Calculated properties

NbMo7 [R-3m], Zr substituting for Nb, 1 in 4 by r2SCAN meta-GGA -> substitution energy 0.30 eV